DFT results

With r2SCAN, we obtain for NiRu$_{2}$Ir$_{3}$ (C2/m) a mean Bader charge on nickel atoms of 0.20 e, a mean Bader charge on ruthenium atoms of 0.22 e and a mean Bader charge on iridium atoms of -0.21 e. With r2SCAN+rVV10, we obtain for CsRbSiSeS$_{2}$ (C2/m) a mean Bader charge on cesium atoms of 0.81 e, a mean Bader charge on rubidium atoms of 0.82 e, a mean Bader charge on silicon atoms of 2.56 e, a mean Bader charge on selenium atoms of -1.32 e and a mean Bader charge on sulfur atoms of -1.44 e. Calculations on C18H18N4NiO6 (P-1) with r2SCAN+rVV10 yield a mean Bader charge on nitrogen atoms of -1.33 e, a mean Bader charge on hydrogen atoms of 0.25 e, a mean Bader charge on nickel atoms of 1.34 e, a mean Bader charge on carbon atoms of 0.39 e and a mean Bader charge on oxygen atoms of -1.25 e. Calculations on MnCu4Au (F-43m) with r2SCAN yield a mean Bader charge on manganese atoms of 0.94 e, a mean Bader charge on copper atoms of -0.07 e and a mean Bader charge on gold atoms of -0.64 e.